DFT results

Q: What does CCSD(T)//ωB97X-D3(BJ) give for the gas-phase dissociative ionization e⁻ + CF2=C=CF2 → C3F3 + F⁺ + 2 e⁻ (parent molecule: tetrafluoroallene)?
A: The thermochemical threshold Eth(0 K) is 22.38 eV.

Task: estimate the HSE06 on r2SCAN+rVV10 geometries result for HfO2 with the monoclinic P21/c structure, Al acceptors on 6.25% of the cation sublattice, O-site vacancies (1.56%) providing charge compensation (epitaxial constraint: polar phase (111), biaxial strain +1%, orientation of lowest energy for this phase, 1 SQS, Hf30Al2O63) (remark: not checked against measurements; the monoclinic phase is strongly distorted).
Answer: ΔE relative to the polar Pca2_1 film -4.3 meV per formula unit

Q: What does RPBE + defect scattering theory give for tantalum disilicide [P6222] (remark: not checked against measurements)?
A: The ρ0 per at.% excess Si (dilute limit, Ta vacancies) is 101 μΩ-cm.

Q: What does DFT-r2SCAN give for Sb_Al in corundum (alumina) (M_tot = 1 μ_B at q = -1, M_tot = 0 μ_B at q = -2)?
A: The ΔQ in the one-dimensional configuration coordinate diagram (-1/-2) is 2.61 amu^½ Å and the maximum displacement of any atom between the q = -1 and q = -2 geometries is 0.29 Å.